DFT results

1. Ga2Al2As3P (space group Cmm2): PET-OMAD-S (machine-learned potential) mean atomic volume 22.2 Å^3/atom
2. tetragonal Ni3Rh (space group I4/mmm, no. 139), cell parameters taken from CoNi3: PET-OMat-S (machine-learned potential) (remark: without LO-TO splitting) highest-frequency Γ mode without LO–TO splitting 324 1/cm